First-principles data

Within r2SCAN, the (100) surface of half-Heusler MnNiSb [F-43m] (ending in half a plane of Ni over MnSb) is found to have an average surface stress (f_xx + f_yy)/2 (positive in tension) of 0.5 N/m. Within r2SCAN, a (110) slab of cubic SrPdSi [No. 198] (terminated by Sr over SrPdSi) is found to have an average surface stress (f_xx + f_yy)/2 (positive in tension) of 0.5 N/m. Within r2SCAN, the (112) surface of HfRhCu2 [I4/mmm] (ending in HfRhCu2 over HfRhCu2) is found to have an average surface stress (f_xx + f_yy)/2 (positive in tension) of 2.5 N/m. Within r2SCAN, a (001) slab of orthorhombic TlAgS [No. 62] (terminated by Ag over S) is found to have an average surface stress (f_xx + f_yy)/2 (positive in tension) of 0.5 N/m. The (100) surface of ScRh4In3 [I4/mmm] (ending in ScRh4In3 over ScRh4In3) was studied in r2SCAN, where its average surface stress (f_xx + f_yy)/2 (positive in tension) equals 3.1 N/m. A (001) slab of monoclinic KTlO [No. 12] (terminated by K over O) was studied in r2SCAN, where its average surface stress (f_xx + f_yy)/2 (positive in tension) equals 0.3 N/m. Within r2SCAN, a (11-20) slab of hexagonal Pr4NS3Cl3 [No. 186] (terminated by Cl (out of PrSCl) over PrS (out of PrSCl) and Pr2NSCl) (remark: 4f levels left out) is found to have an average surface stress (f_xx + f_yy)/2 (positive in tension) of 0.2 N/m. A (100) slab of monoclinic Sc6InS3 [No. 11] (terminated by In over Sc) was studied in r2SCAN, where its average surface stress (f_xx + f_yy)/2 (positive in tension) equals 1.0 N/m.